Calculated properties

## SiGe5N8 (Pm), +2.4% (001) biaxial strain, out-of-plane dimension fixed
DFT-LDA results
directionally averaged hole effective mass (harmonic mean): 1.317 m0

## TaNbO5 (P21/m), 8 GPa
DFT (PBE) results
directionally averaged hole effective mass (harmonic mean): 2.003 m0

## InAlO3 (R3), +2.25% (0001) biaxial strain, out-of-plane dimension fixed
DFT (PBEsol) results
remark: doubtful
directionally averaged hole effective mass (harmonic mean): 2.748 m0

## GeSi3O8 (C2/m), +2.4% (001) biaxial strain
DFT (PBEsol) results
directionally averaged hole effective mass (harmonic mean): 1.329 m0
mean biaxial stress (tension positive): 12.20 GPa

## monoclinic GaAlO3 (C2/m), shear strain of +5.4% between the [001] and [010] directions
DFT (PBE) results
remark: doubtful
directionally averaged hole effective mass (harmonic mean): 4.019 m0

## Sr2AlTaO6 (P4/mmm)
DFT (PBEsol) results
remark: doubtful
directionally averaged hole effective mass (harmonic mean): 1.254 m0

## Cs2NaAuCl6 (I4/mmm), -1.2% (110) biaxial strain
DFT (PBE) results
remark: doubtful
directionally averaged hole effective mass (harmonic mean): 2.236 m0

## HZO (I41/a)
GLLB-SC results
remark: doubtful
directionally averaged hole effective mass (harmonic mean): 1.761 m0

## Na2ZnSnO4 (P-1)
DFT-LDA results
remark: doubtful
directionally averaged hole effective mass (harmonic mean): 2.627 m0

## GeSi7C8 (R3m), -2% uniaxial deformation along [0001]
GFN1-xTB (tight binding) results
directionally averaged hole effective mass (harmonic mean): 0.779 m0

## InGa2PAs2 (Imm2), -3% (001) biaxial strain, out-of-plane dimension fixed
rSCAN results
directionally averaged hole effective mass (harmonic mean): 0.159 m0

## Ag5SbS4 (Cmc21), -2% (010) biaxial strain
DFT (PBEsol) results
remark: doubtful
directionally averaged hole effective mass (harmonic mean): 0.927 m0